Simulation summary

Crystal; Space group; Functional; Result
VNbO5; Pna21; r²SCAN; "density 3.24 g/cc; energy relative to competing phases -36 meV per atom; cohesive energy 6.33 eV atom⁻¹"
Pd2InSb; Fm-3m; r²SCAN; "density 10.10 g/cc; cohesive energy 3.60 eV atom⁻¹; D(EF) 0.41 per eV per atom"